O substituting for one Mo atom at a depth of 1.7 Å in Si-terminated hexagonal MoSi2(10-11) (O relaxes off the site) was studied in rev-vdW-DF2 (remark: metastable, as the impurity lies lower away from the site), where its vertical position of O above the clean surface's outermost atoms equals 0.22 Å, its shift of O from its lattice site equals 2.37 Å, its d_min(O–Si) equals 1.70 Å, its QTAIM charge of O equals -1.59 e and its largest atomic displacement in the host lattice equals 0.35 Å.
subsurface interstitial O under the Ru/Si-terminated CsCl-type RuSi(110) surface (1.4 O atoms/nm², most stable site up to 2.15 Å deep) was studied in rev-vdW-DF2, where its vertical position of O above the clean surface's outermost atoms equals -1.21 Å, its d_min(O–Si) equals 1.81 Å, its d_min(O–Ru) equals 2.07 Å and its QTAIM charge of O equals -1.49 e.
O substituting for one Al atom at a depth of 1.1 Å in Al-terminated Al3Ti(110) (O relaxes off the site) was studied in rev-vdW-DF2 (remark: metastable, as a structure with a displaced host atom lies lower), where its vertical position of O above the clean surface's outermost atoms equals 0.04 Å, its shift of O from its lattice site equals 1.71 Å, its d_min(O–Al) equals 1.87 Å, its d_min(O–Ti) equals 1.95 Å, its QTAIM charge of O equals -1.55 e and its largest atomic displacement in the host lattice equals 0.34 Å.
O in place of one Al atom 4.7 Å below the Al(111) surface (O relaxes off the site) was studied in rev-vdW-DF2, where its vertical position of O above the clean surface's outermost atoms equals -5.29 Å, its shift of O from its lattice site equals 1.86 Å, its d_min(O–Al) equals 1.82 Å, its QTAIM charge of O equals -1.74 e and its largest atomic displacement in the host lattice equals 0.15 Å.
subsurface interstitial O under the Si-terminated MnP-type RhSi(011) surface (axes b < a < c, 1.3 O atoms/nm², most stable site up to 2.15 Å deep) was studied in rev-vdW-DF2, where its vertical position of O above the clean surface's outermost atoms equals -2.11 Å, its d_min(O–Si) equals 1.71 Å, its d_min(O–Rh) equals 2.04 Å and its QTAIM charge of O equals -1.51 e.
O substituting for one Si atom at a depth of 0.4 Å in Si-terminated ZrSi2(021) (axes c < a < b, O relaxes off the site) was studied in rev-vdW-DF2, where its vertical position of O above the clean surface's outermost atoms equals 0.12 Å, its shift of O from its lattice site equals 2.24 Å, its d_min(O–Si) equals 1.73 Å, its QTAIM charge of O equals -1.45 e and its largest atomic displacement in the host lattice equals 0.11 Å.
Within rev-vdW-DF2, atomic O on the Cu(100) surface (1.7 O atoms/nm², most stable site) is found to have a vertical position of O above the clean surface's outermost atoms of 0.87 Å, a d_min(O–Cu) of 1.99 Å and a QTAIM charge of O of -0.99 e.
O* on Al-terminated Al3Ta(110) (the most weakly bound atom of an adsorbed layer of 10.0 O atoms/nm² (7 per cell), with the others left on the surface, most stable site) was studied in rev-vdW-DF2 (remark: metastable, as a structure with one of the layer's atoms under the surface lies lower), where its vertical position of O above the clean surface's outermost atoms equals 0.47 Å, its d_min(O–Al) equals 1.81 Å, its nearest-neighbor O–O distance between this atom and the rest of the layer equals 2.50 Å and its QTAIM charge of O equals -1.68 e.
Within rev-vdW-DF2, atomic O on the ferromagnetic Ni(111) surface (2.1 O atoms/nm², most stable site) is found to have a vertical position of O above the clean surface's outermost atoms of 1.18 Å, a d_min(O–Ni) of 1.83 Å, a QTAIM charge of O of -0.81 e and a change in the slab's magnetic moment of -0.3 μB.
Within rev-vdW-DF2, O in place of one Al atom in the top plane of the Al/Co-terminated CoAl(110) surface (O relaxes off the site) (remark: metastable, as the impurity lies lower away from the site) is found to have a vertical position of O above the clean surface's outermost atoms of 0.43 Å, a shift of O from its lattice site of 1.41 Å, a d_min(O–Al) of 1.79 Å, a d_min(O–Co) of 1.93 Å, a QTAIM charge of O of -1.22 e and a largest atomic displacement in the host lattice of 0.26 Å.
Within rev-vdW-DF2, subsurface O interstitial at the Si-terminated C54 TiSi2(111) surface (axes a < b < c, the most weakly bound atom of an adsorbed layer of 10.3 O atoms/nm² (7 per cell), with the others left on the surface, most stable site up to 2.15 Å deep) (remark: the clean surface is partly reconstructed; metastable, as a structure with another adatom moved lies lower) is found to have a vertical position of O above the clean surface's outermost atoms of -1.81 Å, a d_min(O–Si) of 1.80 Å, a d_min(O–Ti) of 2.05 Å, a nearest-neighbor O–O distance between this atom and the rest of the layer of 2.63 Å and a QTAIM charge of O of -1.54 e.
O in place of one Al atom 5.7 Å below the Al-terminated NiAl(100) surface (O relaxes off the site) was studied in rev-vdW-DF2, where its vertical position of O above the clean surface's outermost atoms equals -5.71 Å, its shift of O from its lattice site equals 1.25 Å, its d_min(O–Al) equals 1.79 Å, its d_min(O–Ni) equals 2.09 Å, its QTAIM charge of O equals -1.26 e and its largest atomic displacement in the host lattice equals 0.16 Å.
O absorbed interstitially just under the (111) surface of Pd (1.7 O atoms/nm², most stable site up to 2.15 Å deep) was studied in rev-vdW-DF2, where its vertical position of O above the clean surface's outermost atoms equals -1.27 Å, its d_min(O–Pd) equals 1.97 Å and its QTAIM charge of O equals -0.67 e.
Within rev-vdW-DF2, subsurface interstitial O under the Ru(0001) surface (the most weakly bound atom of an adsorbed layer of 5.2 O atoms/nm² (3 per cell), with the others left on the surface, most stable site 2.15 to 4.3 Å deep) is found to have a vertical position of O above the clean surface's outermost atoms of -3.50 Å, a d_min(O–Ru) of 1.89 Å, a nearest-neighbor O–O distance between this atom and the rest of the layer of 4.92 Å and a QTAIM charge of O of -0.92 e.
Within rev-vdW-DF2, an adsorbed O atom on the Pt(111) surface (2.1 O atoms/nm², most stable site) is found to have a vertical position of O above the clean surface's outermost atoms of 1.19 Å, a d_min(O–Pt) of 2.05 Å and a QTAIM charge of O of -0.66 e.
O in place of one Ru atom 4.3 Å below the Al-terminated RuAl(100) surface (O relaxes off the site) was studied in rev-vdW-DF2, where its vertical position of O above the clean surface's outermost atoms equals -5.11 Å, its shift of O from its lattice site equals 1.12 Å, its d_min(O–Al) equals 1.86 Å, its QTAIM charge of O equals -1.42 e and its largest atomic displacement in the host lattice equals 0.08 Å.
O* on Si-terminated CoSi2(111) (the most weakly bound atom of an adsorbed layer of 4.0 O atoms/nm² (2 per cell), with the others left on the surface, most stable site) was studied in rev-vdW-DF2, where its vertical position of O above the clean surface's outermost atoms equals 1.10 Å, its d_min(O–Si) equals 1.75 Å, its d_min(O–Co) equals 2.12 Å, its nearest-neighbor O–O distance between this atom and the rest of the layer equals 2.84 Å and its QTAIM charge of O equals -1.47 e.
a single O-for-Si substitution in the surface plane of Ti5Si3(0001) with mixed Si/Ti termination was studied in rev-vdW-DF2 (remark: metastable, as the impurity lies lower away from the site), where its vertical position of O above the clean surface's outermost atoms equals -0.48 Å, its shift of O from its lattice site equals 0.78 Å, its d_min(O–Ti) equals 2.03 Å, its QTAIM charge of O equals -1.33 e and its largest atomic displacement in the host lattice equals 0.55 Å.
Within rev-vdW-DF2, the transition state for diffusion of O into the stepped Ir(211) surface (the most weakly bound atom of an adsorbed layer of 9.6 O atoms/nm² (7 per cell), with the others left on the surface, between its most stable site on the surface and that up to 2.15 Å deep) (remark: the saddle leads to a state with another adatom moved) is found to have a vertical position of O above the clean surface's outermost atoms of -0.45 Å, a d_min(O–Ir) of 2.01 Å, a shortest distance from the O atom to another O atom of 2.35 Å, a nearest-neighbor O–O distance between this atom and the rest of the layer of 2.35 Å and a QTAIM charge of O of -0.87 e.
Within rev-vdW-DF2, substitutional O at the Si site 0.7 Å below the Si/Ti-terminated TiSi(210) surface (axes b < c < a, O relaxes off the site) is found to have a vertical position of O above the clean surface's outermost atoms of -0.88 Å, a shift of O from its lattice site of 0.96 Å, a d_min(O–Ti) of 1.85 Å, a QTAIM charge of O of -1.26 e and a largest atomic displacement in the host lattice of 0.31 Å.
Within rev-vdW-DF2, an interstitial O atom beneath the Mo3Si(110) surface with Si termination (1.5 O atoms/nm², most stable site 2.15 to 4.3 Å deep) is found to have a vertical position of O above the clean surface's outermost atoms of -3.56 Å, a d_min(O–Si) of 1.70 Å, a d_min(O–Mo) of 2.02 Å and a QTAIM charge of O of -1.42 e.
one O atom filling a single Rh vacancy 2.3 Å beneath the Al/Rh-terminated (110) facet of RhAl (O relaxes off the site) was studied in rev-vdW-DF2 (remark: metastable, as the impurity lies over 1 eV lower away from the site), where its vertical position of O above the clean surface's outermost atoms equals -2.19 Å, its shift of O from its lattice site equals 1.11 Å, its d_min(O–Al) equals 2.01 Å, its d_min(O–Rh) equals 2.15 Å, its QTAIM charge of O equals -1.61 e and its largest atomic displacement in the host lattice equals 0.26 Å.
Within rev-vdW-DF2, substitutional O on one Si site 2.5 Å below the Si-terminated (112) surface of tetragonal WSi2 (remark: metastable, as a structure with a displaced host atom lies over 1 eV lower) is found to have a vertical position of O above the clean surface's outermost atoms of -2.96 Å, a shift of O from its lattice site of 0.46 Å, a d_min(O–W) of 2.07 Å, a d_min(O–Si) of 2.40 Å, a QTAIM charge of O of -1.04 e and a largest atomic displacement in the host lattice of 0.43 Å.
O in place of one Co atom in the top plane of the ferromagnetic Co(0001) surface (O relaxes off the site) was studied in rev-vdW-DF2 (remark: metastable, as the impurity lies lower away from the site), where its vertical position of O above the clean surface's outermost atoms equals 0.77 Å, its shift of O from its lattice site equals 1.33 Å, its d_min(O–Co) equals 1.81 Å, its QTAIM charge of O equals -0.93 e, its change in the slab's magnetic moment equals -0.8 μB and its largest atomic displacement in the host lattice equals 0.41 Å.